Formula  Case  Functional  Remark  O 1s binding energy (referenced to the vacuum level of the adsorbate-free surface, calibrated to one measured line) [eV]  Binding energy offset of the oxygen 1s photoemission peak from the substrate's own peak [eV]  Final-state (screening) contribution to the O 1s binding energy shift from the substrate line [eV]
low-cristobalite SiO2 (101) facet terminated by single silanols at 4.9/nm²  O atom (in C9H17HfN2O3; bonded to 2 O) of the adsorbed product of the step O-Hf(C5H5)(NMe2)2* + O3 → O-Hf(C5H5)(NMe2)(NMeCH2-OOOH)* (earlier: HfCp(NMe2)3 binds at O-H and loses NMe2 as HNMe2), at a coverage of 0.61/nm²  r2SCAN ΔSCF on r2SCAN+rVV10 geometries  its lab check passed, but had no case like this; the product may have lower forms; less sure, as electrons probably drifted into a level that the hole pulls down  540.70  2.73  -0.45